Calculated properties

Sc substituting for V in Y2V2O7 [Fd-3m] (1 in 8) was studied in r2SCAN meta-GGA, where its spin polarization near the Fermi level equals 99.94 %, its net μ_spin per cell equals 6 Bohr magnetons and its highest spin magnetic moment among all atomic sites equals 0.863 Bohr magnetons.
Within HSE06 hybrid DFT, the (110) surface of ScIrCoGa [F-43m] (10.7 Å film) (remark: doubtful) is found to have a spin polarization near the Fermi level of 16.88 %.
Within GGA-PBEsol, the P_{As}^{×} defect in hexagonal Eu2Ag2PAs [P-6m2] (calculated in a cell of 24 atoms) is found to have a spin polarization near the Fermi level of 97.47 %, a net μ_spin per cell of 55.98 Bohr magnetons and a highest spin magnetic moment among all atomic sites of 6.576 Bohr magnetons.
A (10-10) film of Zr3RhCo2Ga3 (about 12 Å thick (on the ordered crystal's own axes), with Mn for the outermost Co) was studied in r2SCAN meta-GGA, where its spin polarization near the Fermi level equals 8.83 %.
The V_{Mo}^{×} defect (next to 3 Co, 10 Mo and 1 Ti) in monoclinic TiMo6Co intermetallic [C2/m] (calculated in a cell of 24 atoms) was studied in r2SCAN meta-GGA, where its spin polarization near the Fermi level equals 7.49 %, its net μ_spin per cell equals 5.513 Bohr magnetons and its highest spin magnetic moment among all atomic sites equals 1.780 Bohr magnetons.
Within r2SCAN meta-GGA, the Mg_{Au}^{×} defect (site 1 of 4) in tetragonal Mg2MnAu9 intermetallic [P4/mmm] (calculated in a cell of 24 atoms) is found to have a spin polarization near the Fermi level of -18.94 %, a net μ_spin per cell of 9.054 Bohr magnetons and a highest spin magnetic moment among all atomic sites of 4.406 Bohr magnetons.
A (110) slab of tetragonal CoCu2Al2 intermetallic [I4mm] (t_film = 6.3 Å) was studied in GGA-PBEsol (remark: doubtful), where its spin polarization near the Fermi level equals -28.93 %.
Within HSE12s, a (001) slab of tetragonal gadolinium cobalt aluminum germanide Gd2CoAl4Ge2 [I4/mmm] (t_film = 9.7 Å) (remark: doubtful) is found to have a spin polarization near the Fermi level of 69.75 %.
Within r2SCAN meta-GGA, a (101) slab of tetragonal Sc5Co4Ga intermetallic [P4/mmm] (t_film = 9.2 Å) (remark: doubtful) is found to have a spin polarization near the Fermi level of 34.50 %.
Within rev-vdW-DF2, tetragonal Sr2FeO3Br [P4/nmm] (remark: doubtful: differences from other cells or methods may come from unequal k-meshes, smearings or other settings) is found to have a spin polarization near the Fermi level of -73.76 %.
Within r2SCAN+D3(BJ), the H_{i}^{×} defect in tetragonal VPd5Au2 intermetallic [I4/mmm] (calculated in a cell of 32 atoms) is found to have a spin polarization near the Fermi level of 39.12 %, a net μ_spin per cell of 6.813 Bohr magnetons and a highest spin magnetic moment among all atomic sites of 1.750 Bohr magnetons.
The (100) surface of ScMn2Al5 [I4/mmm] (3.9 Å film) was studied in r2SCAN meta-GGA, where its spin polarization near the Fermi level equals -15.98 % and its highest spin magnetic moment among all atomic sites equals 4.041 Bohr magnetons.
Within r2SCAN+rVV10, a (11-20) slab of rhombohedral Rh3Co4 intermetallic [R-3m] (t_film = 6.5 Å) (remark: doubtful) is found to have a spin polarization near the Fermi level of -63.13 %.
Within GGA-PBEsol, Si substituting for As (next to 1 As, 2 Co and 1 Fe) in FeCoAs4 [P2/m] (1 in 16) is found to have a spin polarization near the Fermi level of -6.14 %, a net μ_spin per cell of 0.548 Bohr magnetons and a highest spin magnetic moment among all atomic sites of 0.199 Bohr magnetons.
A (100) slab of tetragonal Pt3Ni intermetallic [I4/mmm] (t_film = 3.8 Å) was studied in GGA-PBEsol, where its spin polarization near the Fermi level equals -13.43 % and its highest spin magnetic moment among all atomic sites equals 0.864 Bohr magnetons.
rhombohedral copper(I) hexafluoroantimonate [R-3] was studied in r2SCAN meta-GGA (remark: doubtful), where its spin polarization near the Fermi level equals -28.44 %.
tetragonal U2Ni2In intermetallic [P4/mbm] was studied in DFT-LDA (remark: doubtful: the average over energy may be far from the value at the Fermi level itself, and can even change the other way), where its spin polarization near the Fermi level equals 48.27 %.
The Si_{Fe} defect (site 1 of 2) in h-iron(II,III) oxide [Cmcm] (1 of 18 replaced) was studied in r2SCAN meta-GGA (remark: not the ground state; doubtful: the cells may differ in a second way, such as a distortion that only some of them made, so their differences needn't come from the stated change), where its spin polarization near the Fermi level equals -97.82 %.
A (10-10) slab of hexagonal Nb2Co3Sn intermetallic [P63/mmc] (t_film = 4.3 Å) was studied in GGA-PBEsol (remark: doubtful), where its spin polarization near the Fermi level equals -10.84 %.
A (110) slab of Heusler MnRu2Ga [Fm-3m] (t_film = 4.2 Å) was studied in GGA-PBEsol (remark: not the ground state), where its spin polarization near the Fermi level equals 20.73 % and its highest spin magnetic moment among all atomic sites equals 2.931 Bohr magnetons.
Within r2SCAN meta-GGA, a (001) slab of tetragonal PdNi4Cu4 intermetallic [I4/mmm] (t_film = 7.1 Å) (remark: doubtful) is found to have a spin polarization near the Fermi level of -62.41 %.
The O_{i}^{×} defect in cubic Sc2FePt intermetallic [Fm-3m] (calculated in a cell of 32 atoms) was studied in HSE06 hybrid DFT, where its spin polarization near the Fermi level equals -20.61 % and its highest spin magnetic moment among all atomic sites equals 2.829 Bohr magnetons.
Within GGA-PBEsol, a (100) slab of tetragonal Co3Ni intermetallic [I4/mmm] (t_film = 3.5 Å) (remark: doubtful) is found to have a spin polarization near the Fermi level of -65.48 %.
trigonal barium hafnium vanadium oxide Ba3Hf2VO9 [P-3m1] was studied in GGA-PBEsol, where its spin polarization near the Fermi level equals 93.77 % and its highest spin magnetic moment among all atomic sites equals 0.790 Bohr magnetons.
The (100) surface of KCeSe4 [P4/nbm] (12.5 Å film) was studied in GGA-PBEsol, where its spin polarization near the Fermi level equals 87.65 % and its highest spin magnetic moment among all atomic sites equals 0.780 Bohr magnetons.
A (100) slab of orthorhombic Co2Cu5 intermetallic [Immm] (t_film = 3.7 Å) was studied in GGA-PBEsol (remark: doubtful), where its spin polarization near the Fermi level equals -66.09 %.
A (11-20) slab of rhombohedral CoNiCu6 intermetallic [R3m] (t_film = 6.2 Å) was studied in GGA-PBEsol (remark: doubtful), where its spin polarization near the Fermi level equals -50.70 %.
Within GGA-PBEsol, the (001) surface of MnNi2 [I41/amd] (5.4 Å film) (remark: doubtful) is found to have a spin polarization near the Fermi level of 6.09 %.
The V_{N}^{×} defect in tetragonal chromium nitride Cr8N [P42/mnm] (calculated in a cell of 36 atoms) was studied in GGA-PBEsol (remark: doubtful), where its spin polarization near the Fermi level equals -0.56 %, its net μ_spin per cell equals 1.459 Bohr magnetons and its highest spin magnetic moment among all atomic sites equals 0.789 Bohr magnetons.
Within GGA-PBEsol, the (100) surface of CaCo2Si2N [I4/mmm] (3.7 Å film) (remark: doubtful) is found to have a spin polarization near the Fermi level of -39.78 %.
Within r2SCAN meta-GGA, a (010) slab of FePd5 intermetallic (thickness ≈ 11 Å, Ni substituted for the outermost Pd) is found to have a spin polarization near the Fermi level of -65.61 % and a highest spin magnetic moment among all atomic sites of 3.407 Bohr magnetons.
The (10-10) surface of MnAl6Si2 [P-62m] (5.9 Å film) was studied in GGA-PBEsol (remark: doubtful), where its spin polarization near the Fermi level equals 2.85 %.